Computed values

rhombohedral antimony telluride (0001)/orthorhombic barium metasilicate (001) stack; r²SCAN+rVV10 with HSE06 band edges; barrier height for holes going from Sb$_{2}$Te$_{3}$ to BaSiO$_{3}$ 1.91 eV; barrier height for electrons going from BaSiO$_{3}$ to Sb$_{2}$Te$_{3}$ -4.34 eV
monoclinic barium orthotitanate (10$\bar{1}$)/cubic NbRuSb(110) stack; r²SCAN+rVV10 with HSE06 band edges; barrier height for holes going from Ba$_{2}$TiO$_{4}$ to NbRuSb -3.64 eV; barrier height for electrons going from NbRuSb to Ba$_{2}$TiO$_{4}$ 1.13 eV
cubic copper(I) bromide (100)/cubic argon(100) stack; r²SCAN+rVV10 with HSE06 band edges; barrier height for holes going from CuBr to Ar 5.23 eV; barrier height for electrons going from Ar to CuBr -3.00 eV
I41/amd BaCu2O2(001) on P-4m2 InGaAs2(001) [zincblende (100)]; r²SCAN+rVV10 with HSE06 band edges; barrier height for holes going from BaCu$_{2}$O$_{2}$ to InGaAs$_{2}$ -1.44 eV; barrier height for electrons going from InGaAs$_{2}$ to BaCu$_{2}$O$_{2}$ 0.590 eV